## Mg4Au3Al (R-3m)
DFT (r2SCAN) results
density: 8.387 g/cm³
mean distance to the nearest neighbour: 2.770 Å
lattice constant a: 4.629 Å
lattice constant c: 22.89 Å
mean distance from the Al site to its 14 nearest neighbours: 3.011 Å

## Pd4CoNiIn6 (I4/mmm)
AM05 results
density of states within about 0.4 eV of the Fermi level: 0.503 states/eV per atom
spin polarisation near the Fermi level: -17.82 %
largest spin moment on one atom: 0.764 μB